Computed values

We ran GAM on Cu substituting for Zn (next to 4 Te) in HgZn2STe2 [P3m1] (1 in 8) and found that its computed gap between filled and empty levels is 0.000 eV. When As substituting for S (next to 1 Sn and 2 Ti) in a sheet of Hf2Ti2SnS10 (1 in 30) is calculated with HSE06 (remark: doubtful), the substitution energy is 2.67 eV.